Calculated properties

[transition-state theory on ωB97M(2)//PBE0-D3(BJ)] gas-phase reaction SiH3(NSi2H6) → SiH2 + disilazane, NSi2H6: disilylamido (remark: not checked against measurements): decadic logarithm of k∞ in s⁻¹ at a temperature of 200 °C = -19.9, decadic logarithm of k∞ in s⁻¹ at a temperature of 300 °C = -14.0, decadic logarithm of k∞ in s⁻¹ at a temperature of 400 °C = -9.8
[r2SCAN] amorphous multicomponent oxide with In, Ga and Zn cations in a mole ratio of 10:1:1, O atom (bonded to 2 In, 1 Ga and 1 Zn; 2.52 Å from the defect) at interstitial H (charge -1; as a hydroxyl; nearest metals Zn at 2.3 Å, Ga at 2.4 Å, In at 2.6 Å, In at 2.6 Å and In at 2.9 Å) (remark: such values missed their lab check; a learned potential made the glass; it may ionize in a larger cell; metals trap two of the electrons, and in HSE06 such forms are almost never as stable as charge +1; includes a lasting rearrangement of the glass): nuclear quadrupole coupling constant C_Q of ¹⁷O = 3.53 MHz, quadrupole asymmetry parameter η = 0.47
[HSE06 on r2SCAN geometries (VASP)] cubic indium phosphide (space group F-43m, #216), V_P at the coherent (111) twin interface, a rotation twin, charge +1, relative to its site in the bulk on the polar fault's lower-energy side (remark: not checked against measurements; uncertain by about 0.005 eV from the potential step across the fault): site energy ΔE in a hexagonal (h) stacking environment, 1.3 Å from the centre of the planar defect towards the cation-terminated face = -0.020 eV, E_site (cubic stacking, 2.1 Å from the fault midplane toward the anion face) = -0.001 eV
[r2SCAN on r2SCAN+rVV10 geometries] Ta-doped 2H-WSe2 (P63/mmc) with 4.17% of W sites substituted (6.7×10²⁰ cm⁻³), bulk layered crystal, periodic array of neutral dopants, at the undoped r2SCAN+rVV10 lattice (remark: not checked against measurements): spin-orbit-induced change in the band-filling energy E_v − E_F of the undoped host at equivalent rigid-band hole doping = -0.056 eV
[PBE0-D3(BJ)] the gas-phase reaction Mg(iPr)2 → MgH(iPr) + propene (remark: not checked against measurements): one-step enthalpy of the transition state relative to the reactants at 298 K = 124.1 kJ mol⁻¹, Δ‡S (one step, 298 K, 1 bar) = -1 J/(mol K)
[LAK + Boltzmann transport with a constant mean free path] ZrNiSi (space group Pnma), r2SCAN structure, axes b < a < c (remark: the same calculation in r2SCAN missed its lab check): ordinary R_H (B ∥ a, B → 0, 295 K) = -120 ×10⁻¹⁰ m³/C, ordinary Hall coefficient R_0 at 295 K in a weak field parallel to b (negative for electron-like carriers) = 15.7 ×10⁻¹⁰ m³/C, low-field ordinary Hall coefficient R_H at 295 K for B ∥ c = 56.5 ×10⁻¹⁰ m³/C, direction-averaged initial slope dρ_H/dB of the ordinary Hall resistivity at 295 K (negative if electron-like) = -15.8 ×10⁻¹⁰ m³/C
[HSE06] Si4O5N2 on Si(001), Si dangling bond (backed by three Si, a centre of the Pb family) with N in place of the Si near the interface, 0.9 Å into the Si from interface 1 (remark: one site in one model; not checked against measurements): passivation reaction energy (negative if exothermic) exchanging atoms with N2 molecules and Si (Fermi level at mid-gap of Si) = -1.24 eV
[LAK on r2SCAN geometries] InGaZnO4 (amorphous, low density, 5.53 g/cm³), O atom (bonded to 2 In and 1 Ga at 1.81 to 2.14 Å), defect-free, quenched sample 1 (remark: such values missed their lab check; a learned potential made the glass): nuclear quadrupole coupling constant C_Q of ¹⁷O = 4.28 MHz
[B3LYP-D4/C-PCM] transition state in the aqueous oxidation of the Ge-Si bond of GeH2(SiH3)-SiH3 (a cluster model of SiGe) by peracetic acid, 3 further explicit waters, etchant at 1 mol/L, one-step oxidation; at this point: Ge-O forms, Si-O forms, Ge-Si breaks, O-O breaks and 2 H transfers: Ge–Si_LG distance (LG: leaving group) = 2.492 Å, imaginary-mode frequency ν_i (magnitude) = 481 1/cm, length of the partially formed Ge-O bond = 2.661 Å, entering group–reaction centre–leaving group angle = 41 degrees
[r2SCAN on PBEsol geometries] cubic cobalt disilicide (space group Fm-3m, #225), random distribution of interstitial carbon, 2.9 per 100 lattice sites, begun on the site that a DFT search chose (remark: the interstitials may not be on their most stable site): density of states at the Fermi level = 0.28 states/(eV atom)
[r2SCAN+rVV10] Si(111), with one H on each top Si atom, after adsorbing 3.5 HCl per nm², 1.15 nm² cell (remark: a rebuilt layer, which a real surface needn't reach): avg. Bader partial charge, added H on 1 Si = -0.67 e, mean bonded H-Si interatomic distance, added H attached to 1 Si = 1.485 Å
[PBEsol on r2SCAN geometries] cubic hafnium nitride (space group Fm-3m, #225), W diffusion by exchange with a vacancy, on Hf's site, paired with a vacancy of Hf (remark: the same calculation in r2SCAN missed its lab check): Q at fixed vacancy concentration = 4.30 eV
[transition-state theory on rev-vdW-DF2//r2SCAN+rVV10] amorphous Al2O3 with 7.2 OH per nm², reaction GaMe3 → GaMe2* + Me* (GaMe3 = trimethylgallium), 1.11 nm² cell, gas at 10 Pa (remark: this method missed its lab check on sticking probabilities; includes a surface proton's move; one patch of a glass that a learned potential made; other bonds change too; the slab has a lower form; with estimated vibrations): base-10 logarithm of the unimolecular rate constant from the adsorbed state in s⁻¹ at 250 °C = -1.6
[rev-vdW-DF2] Si2 on the (211) surface of iridium (remark: some starts fell apart, so it may be short-lived): net adsorbate charge (Bader partitioning of the electron density) = 1.53 e, ΔΦ upon adsorption (1 adsorbate per 1.09 nm²) = -0.19 eV, highest harmonic wavenumber of the adsorbate = 376 1/cm
[RPBE] Σ5 (210)[001] symmetric tilt grain boundary in L12 Al3Sc (remark: not checked against measurements): grain boundary energy = 0.788 J/m^2
[HSE06] C (space group Fd-3m), interstitial K, with the pure elements as reservoirs (remark: a lower state may be missing; not converged with the cell's size; not checked against measurements): ΔH_f (E_F = E_VBM + E_g/2) = 28.07 eV, energetically most favorable charge state, Fermi level halfway between VBM and CBM = 1 e, ΔE_f(q = +1) with the Fermi energy at the VBM = 25.42 eV, ΔE_f(q = 0) with the Fermi energy at the VBM = 28.12 eV